Simulation summary

| compound | system | theory | remark | core-level Ga 2p binding-energy shift (relative to its element's mean in the defect-free film) [eV] |
|---|---|---|---|---|
| amorphous InGaZnO₄ | Ga atom (neighbours O at 1.84, 1.84, 1.86 and 1.88 Å; nearest metal Ga at 2.98 Å; 2.39 Å from the defect) at interstitial H (charge +1; as a hydroxyl; nearest metals Ga at 2.4 Å, Zn at 2.5 Å, Zn at 2.7 Å, Zn at 2.8 Å and Ga at 2.9 Å) | LAK ΔSCF on r²SCAN geometries | not checked against measurements; a learned potential made the glass; includes a lasting rearrangement of the glass; without the cell's charged background, about 0.2 eV higher per unit of positive charge | 0.36 |